First-principles data

crystal & case & method & remark & result \\
\hline
Ir(111) surface with a 1/4 ML (2×2) oxygen overlayer in fcc hollow sites & C atom (in C2H5; bonded to 2 H and C, and to Ir of the surface) of reacted GaEt3 (split into C2H5Ga (on Ir and O), C2H5 (on O) and C2H5 (on Ir)), surface coverage 0.98 nm⁻² & PBEsol ΔSCF on r²SCAN+rVV10 geometries & not checked against measurements; other products may be lower & core-level C 1s binding-energy shift (relative to C bonded to 2 H, C and Ga in gaseous GaEt3, after adding the adsorbate-free surface's work function) -1.01 eV \\
Al2O3(0001) (α phase, clean surface) & C atom (in C6H16NSi; bonded to H, 2 C and N; one of 2 alike) of reacted SiH3(NiPr2) (split into C6H16NSi (on Al and O) and H (on Al)), surface coverage 0.73 nm⁻² & HSE06 ΔSCF on r²SCAN+rVV10 geometries & not checked against measurements; other products may be lower & core-level C 1s binding-energy shift (relative to C bonded to H, N and 2 C in gaseous SiH3(NiPr2)) -0.04 eV \\
hydroxylated monoclinic HfO2(-111), with 2.3 terminal OH and 2.3 bridging OH per nm² & C atom (bonded to H and 2 C; one of 3 alike) of intact adsorbed MgCp2, coverage 0.76 per nm² & PBEsol ΔSCF on r²SCAN+rVV10 geometries & not checked against measurements; partly dissociated, with a bond stretched by over 18% & core-level C 1s binding-energy shift (relative to C bonded to H, 2 C and Mg in gaseous MgCp2) -1.75 eV \\
(101)-oriented α-cristobalite SiO2 with a single-silanol surface concentration of 4.9 × 10¹⁴ cm⁻² & C atom (in C12H16HfN; bonded to H, 2 C and Hf; one of 8 alike) of the adsorbed product of the step O-Hf(MeCp)2(OMe)* + NH3 → O-Hf(MeCp)2(NH2)* + MeOH (earlier: Hf(MeCp)2Me(OMe) binds at O-H and loses Me as CH4), surface coverage 0.61 nm⁻² & HSE06 ΔSCF on r²SCAN+rVV10 geometries & not checked against measurements; the product may have lower forms & core-level C 1s binding-energy shift (relative to C bonded to H, 2 C and Hf in gaseous Hf(MeCp)2Me(OMe), 1.42, 1.42 and 2.50 Å from its heavy neighbours) 0.39 eV \\
(2×2)-O/Ru(0001) (0.25 ML, hcp hollow) & C atom (in C3H9Si; bonded to 3 H and Si; one of 3 alike) of reacted SiHMe3 (split into C3H9Si (on O) and H (on Ru)), surface coverage 0.99 nm⁻² & r²SCAN ΔSCF on r²SCAN+rVV10 geometries & not checked against measurements; other products may be lower; the hole is probably overscreened in this small cell & core-level C 1s binding-energy shift (relative to C bonded to 3 H and Si in gaseous SiHMe3, after adding the adsorbate-free surface's work function) -0.56 eV; final-state (screening) part of the C 1s shift (relative to C bonded to 3 H and Si in gaseous SiHMe3, after adding the adsorbate-free surface's work function) -1.67 eV \\
half-monolayer (2×1) phase of O in triply coordinated sites on Mo(110) & C atom (in C2H6N; bonded to 3 H and N; one of 2 alike) of the adsorbed product of the step SiMe3(NMe2) → SiMe3* + NMe2*, surface coverage 0.89 nm⁻² & PBEsol ΔSCF on r²SCAN+rVV10 geometries & not checked against measurements; the product may have lower forms & core-level C 1s binding-energy shift (relative to C bonded to 3 H and N in gaseous SiMe3(NMe2), after adding the adsorbate-free surface's work function) -0.87 eV \\
pristine TiN (100) facet & C atom (in C8H10O2Ru; bonded to 2 H, C and Ru; one of 2 alike) of the adsorbed product of the step Ru(dmbd)(CO)3 → Ru(dmbd)(CO)2* + CO* (dmbd = 2,3-dimethylbutadiene), surface coverage 0.86 nm⁻² & r²SCAN ΔSCF on r²SCAN+rVV10 geometries & not checked against measurements; the product may have lower forms; the hole is probably overscreened in this small cell; a charge-transfer final state, so the main line may lie higher & core-level C 1s binding-energy shift (relative to C bonded to 2 H, C and Ru in gaseous Ru(dmbd)(CO)3, after adding the adsorbate-free surface's work function) -3.17 eV; final-state (screening) part of the C 1s shift (relative to C bonded to 2 H, C and Ru in gaseous Ru(dmbd)(CO)3, after adding the adsorbate-free surface's work function) -1.83 eV \\
bare Si(100), with buckled dimers (p(2×2)) & C atom (in C6H16NSi; bonded to 3 H and C; one of 4 alike) of reacted SiH3(NiPr2) (split into C6H16NSi (on Si) and H (on Si)), coverage 0.85 per nm² & HSE06 ΔSCF on r²SCAN+rVV10 geometries & not checked against measurements; other products may be lower & core-level C 1s binding-energy shift (relative to C bonded to 3 H and C in gaseous SiH3(NiPr2)) 0.17 eV \\